According to SevenNet-0 (machine-learned potential), SnGeSi$_6$O$_{16}$ in No. 5 has a compression modulus of 14 GPa.

According to DFT (PBEsol), Ge2BiSbTe2Se3 in Cm (remark: doubtful: the cell and its end members may not have kept one structure) has a Ge$_2$BiSbTe$_5$–Ge$_2$BiSbSe$_5$ mixing energy (Cm endmembers as reference) of 0.488 meV per atom.